Calculated properties

Ag3NiO6 (silver nickel oxide) in P2/m, #10 by DFT-r2SCAN => cell volume per atom 11.2 Å³ per atom
AgSbTe in Pnma, #62 by DFT-r2SCAN => bulk modulus B 39 GPa